Calculated properties

## monoclinic (P21/c) ZrO2 with La on 6.25% of the cation sites and W on 3.12% of the cation sites, stress-free, one quasi-random Zr29La2WO64 cell
r²SCAN+rVV10 results
remark: not checked against measurements
Hill bulk modulus: 143 GPa
Hill shear modulus: 84 GPa

## polar Pca2₁ HfO2 with cation-site La and anion-site F fractions of 6.25% and 3.12% respectively, cell and ions relaxed to zero stress, single Hf30La2O62F2 SQS cell
LDA results
remark: not checked against measurements
Hill bulk modulus: 227 GPa
Hill shear modulus: 108 GPa

## Pca2₁ ZrO2 with Y on 6.25% and Nb on 6.25% of the cation sites, cell and ions relaxed to zero stress, single Zr28Y2Nb2O64 SQS cell
LDA results
remark: not checked against measurements
Hill bulk modulus: 219 GPa
Hill shear modulus: 107 GPa

## aluminum and silicon co-doped monoclinic Hf0.5Zr0.5O2 (P21/c) on 6.25% and 3.12% of cation sites respectively, with 1.56% of O sites vacant for charge compensation, cell and ions relaxed to zero stress, single Zr15Hf14Al2SiO63 SQS cell
r²SCAN+rVV10 results
remark: not checked against measurements
Hill bulk modulus: 203 GPa
Hill shear modulus: 87 GPa

## polar orthorhombic (Pca21) HfO2 with La on 12.5% of the cation sites and compensating vacancies on 3.12% of the O sites, with the dopants clustered on neighbouring sites, stress-free, Hf28La4O62 cell
PBEsol results
remark: not checked against measurements; the polar phase is strongly distorted; uncertain, as one strain is very soft
Hill bulk modulus: 204 GPa
Hill shear modulus: 82 GPa

## polar Pca2₁ phase of HfO2 with 6.25 cat.% Mn and compensating vacancies on 3.12% of O sites, cell and ions relaxed to zero stress, single Hf30Mn2O62 SQS cell
HSE06 results
remark: not checked against measurements
Hill bulk modulus: 204 GPa
Hill shear modulus: 103 GPa

## polar Pca2₁ HfO2 with cation-site V and anion-site N fractions of 3.12% and 1.56% respectively, cell and ions relaxed to zero stress, single Hf31VO63N SQS cell
r2SCAN results
remark: not checked against measurements
Hill bulk modulus: 204 GPa
Hill shear modulus: 112 GPa

## monoclinic (P21/c) HfO2 with V on 12.5% of the cation sites and compensating vacancies on 3.12% of the cation sites, stress-free, one quasi-random Hf27V4O64 cell
r²SCAN+rVV10 results
remark: not checked against measurements
Hill bulk modulus: 191 GPa
Hill shear modulus: 85 GPa